| formula | space group | functional | remark | relative energy vs. P4212 ordering [meV atom⁻¹] |
|---|---|---|---|---|
| tetragonal MoReO6 | P4mm | DFT (PBE) | doubtful: it includes the strain energy of another functional's geometry | -8.062 |